Simulation summary

r2SCAN predicts that monoclinic ordered Rb0.5Na0.5Sn (space group P2_1/c) has a ΔE_f of -0.30 eV per atom. r2SCAN gives Rb2ZnMn2S4 (space group P42/nnm) a maximum on-site magnetic moment of 4.10 Bohr magnetons, a magnetic polarization J of 0.00 T and a lowest energy among non-FM spin configurations, referenced to FM of -128 meV per magnetic atom. PBE gives TiBO3 (space group C2/c) a maximum on-site magnetic moment of 0.64 Bohr magnetons and a magnetic polarization J of 0.00 T. rev-vdW-DF2 gives trigonal Cl7GaTe (space group P3) a ΔE_f of -0.96 eV per atom. r2SCAN+rVV10 predicts that tetragonal BaBiSr (space group I4/mmm) has a ΔE_f of -1.02 eV per atom. r2SCAN+U predicts that YbCrO3 (space group Pnma) has a maximum altermagnetic spin splitting of 0.12 eV, an average altermagnetic spin splitting of 0.012 eV and an E(lowest non-altermagnetic order) − E(lowest altermagnetic order) of 0.3 meV per magnetic atom. r2SCAN+rVV10 predicts that tetragonal HgK2Se4Sn (space group I-42m) has a ρ of 5.28 g/cm³, a signed distance to the hull of all other phases (positive above) of -26 meV per atom and an E_coh of 2.99 eV per atom. When HgK2Se4Sn (tetragonal) is measured, the density is 5.237 g/cm³ (203 K, X-ray density). PBE predicts that hexagonal PW (space group P-6m2) has a ρ of 12.18 g/cm³, a signed distance to the hull of all other phases (positive above) of -91 meV per atom, an E_coh of 6.35 eV per atom and an electronic density of states at the Fermi level N(E_F) of 0.39 per eV per atom. In experiments on PW (MnP type, Pnma), the density is 12.06 g/cm³ (direct density measurement).